{"formula": "TaSe2", "case": "sheet, -1% biaxial strain in its plane", "xc": "DFT-PBE", "lowest optical phonon at the zone centre (negative if imaginary) [cm⁻¹]": 126.4}
{"formula": "Ge3Si3N8", "sg": "P3", "xc": "PET-OMAD-S (machine-learned potential)", "lowest optical phonon at the zone centre (negative if imaginary) [cm⁻¹]": 136.4}
{"formula": "CsKH6HfO6", "sg": "R3", "xc": "SevenNet-0 (machine-learned potential)", "lowest optical phonon at the zone centre (negative if imaginary) [cm⁻¹]": 52.46}
{"formula": "HgO", "sg": "P3221", "case": "-1.5% biaxial strain in the (0001) plane", "xc": "PBE+D3(BJ)", "lowest optical phonon at the zone centre (negative if imaginary) [cm⁻¹]": 37.15}
{"formula": "SnZrO3", "sg": "Pm-3m", "case": "at 5 GPa", "xc": "PET-MAD-S 1.6 (machine-learned potential)", "lowest optical phonon at the zone centre (negative if imaginary) [cm⁻¹]": -202.5}
{"formula": "CuZnRb2Cl6", "sg": "P-3m1", "xc": "SevenNet-l3i5 (machine-learned potential)", "lowest optical phonon at the zone centre (negative if imaginary) [cm⁻¹]": -46.64}
{"formula": "Fe2MnNi", "sg": "P3m1", "xc": "MACE-MPA-0 (machine-learned potential)", "lowest optical phonon at the zone centre (negative if imaginary) [cm⁻¹]": 80.02}
{"formula": "zinc-blende CdTe", "sg": "F-43m", "case": "+2.4% biaxial strain in the (001) plane", "xc": "PBE+D3(BJ)", "lowest optical phonon at the zone centre (negative if imaginary) [cm⁻¹]": 140.0}